Computed values

r2SCAN run on orthorhombic CaIrO3 (calcium iridate) [No. 63], (110)-oriented surface, 12.1 Å film (remark: doubtful) finished: highest spin moment of any atom = 0.562 μ_B